## Ba3AsAt2 in C2/m
r²SCAN+rVV10 results
cell volume per atom: 43 Å³/atom

## Al2Au8La in P-1
r²SCAN results
bulk modulus: 115 GPa

## CuNi4Zr in F-43m
r²SCAN results
unscreened Drude plasma energy: 3.78 eV
ħω of the lowest plasmon: 9.98 eV
plasmonic figure of merit −ε′/ε″ at 633 nm: 0.58
total solar absorptance of an opaque surface: 36 %
daylight transmission at 10 nm thickness: 24 %
average interband ε₂ between 800 and 2500 nm: 58

## Ag2BaTeSe4 in I222
r²SCAN+rVV10 results
cell volume per atom: 28 Å³/atom

## Ni2La2Ge2C in C2/m
r²SCAN results
small-sphere absorption in water over the 400–700 nm range: 18 μm²/μm³
small-sphere absorption in water over the 700–1350 nm range: 6.7 μm²/μm³

## C8H8O2Se in P-1
r²SCAN+rVV10 results
Se 4p electron count per atom (filled states): 3.4
occupied Se 4p band center relative to the valence band maximum: -3.17 eV

## AgBSe2 in I-42d
r²SCAN results
CBM effective mass: 0.29 m_e

## ZnIr2Si in Fm-3m
r²SCAN results
unscreened Drude plasma energy: 5.13 eV
ħω of the lowest plasmon: 20.28 eV
total solar absorptance of an opaque surface: 47 %
daylight transmission at 10 nm thickness: 28 %
average interband ε₂ between 800 and 2500 nm: 22